DFT results

When β-Ba3Ge4 in P42/mnm is calculated with r²SCAN, the B/G is 1.76, the longitudinal elastic wave velocity (vl) is 3.40 km s⁻¹, the transverse sound velocity is 1.93 km s⁻¹, the vm is 2.15 km s⁻¹, the Debye characteristic temperature is 201 K and the lower limit of lattice thermal conductivity is 0.40 W/mK.
We ran r²SCAN on ZrSc2Si2 in P4/mbm, No. 127 and found that its interband ε2 averaged over 800–2500 nm is 34.